- Ru2NiCuAl4 (Pmmm): r2SCAN N(E) within ~0.4 eV of E_F 0.272 states/eV per atom
- Co1 Rh7 (Fm-3m, #225): vdW-DF (remark: not the ground state) N(E) within ~0.4 eV of E_F 1.409 states/eV per atom, spin polarization near the Fermi level -1.42 %, max. atomic spin moment m_s 1.897 Bohr magnetons
- Ge1 La1 Mn1 (P4/nmm, #129), In-on-Ge substitution (In_Ge), sublattice concentration 1/8: r2SCAN+rVV10 N(E) within ~0.4 eV of E_F 0.600 states/eV per atom, spin polarization near the Fermi level -34.66 %, net μ_spin per cell 30.81 Bohr magnetons, max. atomic spin moment m_s 4.059 Bohr magnetons
- ordered Ta0.5Nb0.5W (P4/mmm, #123), Cr-on-Nb substitution (Cr_Nb), sublattice concentration 1/8: HSE06 N(E) within ~0.4 eV of E_F 0.617 states/eV per atom
- L12 AuCu3 (Pm-3m), Pt substituting for Au, 1 in 8: N12 N(E) within ~0.4 eV of E_F 0.261 states/eV per atom
- Mg5Y6Bi (Immm), neutral Y vacancy (next to 2 Bi, 6 Mg and 6 Y), 24-atom cell: MS-B86bl N(E) within ~0.4 eV of E_F 0.843 states/eV per atom
- Al1 La2 Pd3 Si4 (P-4m2, #115), neutral interstitial H atom (H_i), 40 atoms per supercell: r2SCAN+SOC N(E) within ~0.4 eV of E_F 0.306 states/eV per atom
- Al2 Ir3 Ta1 (P4/mmm, #123): HISS N(E) within ~0.4 eV of E_F 0.251 states/eV per atom
- Pt2 Si1 (P31m, #157), Ir-on-Pt substitution (Ir_Pt) (11-fold site), sublattice concentration 1/18: HSE06 N(E) within ~0.4 eV of E_F 0.191 states/eV per atom
- Ag1 Al3 Sc4 (Pmmm, #47), La-on-Sc substitution (La_Sc) (next to 8 Al), sublattice concentration 1/16: BLYP N(E) within ~0.4 eV of E_F 0.731 states/eV per atom
- Cr7Se8 (C2/m), Te substituting for Se (site 1 of 3), 1 in 16: MS-PBEl N(E) within ~0.4 eV of E_F 0.484 states/eV per atom, spin polarization near the Fermi level 9.04 %, net μ_spin per cell 7.591 Bohr magnetons, max. atomic spin moment m_s 3.445 Bohr magnetons
- Ca3 Ga4 Ru4 (I-43m, #217), neutral antisite Ca on the Ru sublattice (Ca_Ru), 33 atoms per supercell: HSE06 N(E) within ~0.4 eV of E_F 0.452 states/eV per atom
- C1 N2 Ta3 (P-6m2, #187): OFR2 N(E) within ~0.4 eV of E_F 0.385 states/eV per atom
- Ca2LaYAl4Si4 (C2/m): HISS N(E) within ~0.4 eV of E_F 0.314 states/eV per atom
- BaAuGa (P213), neutral Ga vacancy, 24-atom cell: optB88-vdW N(E) within ~0.4 eV of E_F 0.561 states/eV per atom
- Ca4 Li1 Sc3 (Cmmm, #65): r2SCAN N(E) within ~0.4 eV of E_F 1.575 states/eV per atom, G_H 7.71 GPa, polycrystalline Young's modulus (Hill) 20.99 GPa, Γ-point frequency of the computational cell's topmost phonon branch 259.5 cm-1, Hill-averaged Poisson ratio 0.361, polycrystalline longitudinal elastic wave velocity v_l 4.254 km s⁻¹
- Al6 Fe1 Ge2 (P31m, #157), Si-on-Ge substitution (Si_Ge), sublattice concentration 1/12: PBEsol (remark: doubtful: the cells may differ in a second way, such as a distortion that only some of them made, so their differences needn't come from the stated change) N(E) within ~0.4 eV of E_F 0.292 states/eV per atom
- C1 Hf1 N1 Zr1 (I-4m2, #119), neutral missing Hf atom (v_Hf) (next to 4 C and 2 N), 32 atoms per supercell: r2SCAN+SOC N(E) within ~0.4 eV of E_F 0.220 states/eV per atom
- C4 Hf1 Ta3 (I4/mmm, #139), neutral missing Hf atom (v_Hf), 32 atoms per supercell: r2SCAN N(E) within ~0.4 eV of E_F 0.232 states/eV per atom
- Te3 Zr1 (P2_1/m, #11), Ti-on-Zr substitution (Ti_Zr), sublattice concentration 1/8: rVV10 N(E) within ~0.4 eV of E_F 0.344 states/eV per atom
- Al3 Cu1 Hf3 Ir2 (P31m, #157), Au-on-Ir substitution (Au_Ir), sublattice concentration 1/6: PBEsol N(E) within ~0.4 eV of E_F 0.334 states/eV per atom
- Al1 Fe2 Ti3 (P4/mmm, #123), neutral antisite Fe on the Ti sublattice (Fe_Ti) (13-fold site), 24 atoms per supercell: r2SCAN N(E) within ~0.4 eV of E_F 0.650 states/eV per atom, spin polarization near the Fermi level 8.38 %, net μ_spin per cell 7.365 Bohr magnetons, max. atomic spin moment m_s 2.791 Bohr magnetons
- NaCl-type ThGe, Si-on-Ge substitution (Si_Ge), sublattice concentration 1/16: r2SCAN N(E) within ~0.4 eV of E_F 0.317 states/eV per atom
- Bi1 Ir1 O8 Sc2 (Cmmm, #65), neutral antisite Ir on the Sc sublattice (Ir_Sc), 24 atoms per supercell: PBEsol (remark: not the ground state) N(E) within ~0.4 eV of E_F 0.415 states/eV per atom, net μ_spin per cell 0.000 Bohr magnetons, max. atomic spin moment m_s 0.000 Bohr magnetons